| crystal | system | method | remark | result |
|---|---|---|---|---|
| thermal ALD, film: Ti5Si3, starting surface: Ti5Si3(0001), mixed Si/Ti termination, pulse sequence: Ti(C6H6)2, SiH4 | doses: 10 Pa for 2 s then 100 Pa for 10 s, with 5 s purges | a mean-field microkinetic model on RPBE//rev-vdW-DF2 (worse than guessing on published processes) | this model missed its lab check; growth from the precursor alone may be false; the model has no sink for the precursor's carbon, so any that stays limits growth; unlimited, CVD-like growth from an endless supply of gas, off the film's composition, with solid TiH2 favoured | net Si growth per cycle (100 °C) 0.00 atoms/nm²; net Ti growth per cycle (100 °C) 0.19 atoms/nm² |
| thermal ALD of ZrSi2 on Si-terminated ZrSi2(021) (axes c < a < b) from Zr(N(CH3)2)4, then SiCl4, then H2 | doses: 10 Pa for 2 s then 100 Pa for 10 s then 100 Pa for 10 s, with 5 s purges | a mean-field microkinetic model on rev-vdW-DF2 (worse than guessing on published processes) | this model missed its lab check; growth from the precursor alone may be false; the model has no sink for the precursor's carbon, so any that stays limits growth; self-limited growth, off the film's composition, with solid C favoured; the precursor alone deposits more if its residues can form a compound; not yet steady; growth that counts as self-limited may still rise with the dose | net Si growth per cycle (400 °C) 1.2 atoms/nm²; net Zr growth per cycle (400 °C) 1.2 atoms/nm² |